Computed values

r2SCAN gives orthorhombic NiPtIr$_2$ (Cmcm, #63) a density of 19.39 g/cm³, a mean distance to the nearest neighbour of 2.620 Å, a lattice constant a of 7.515 Å, a lattice constant b of 7.679 Å, a lattice constant c of 3.789 Å and a shortest distance from Pt to another atom of 2.635 Å.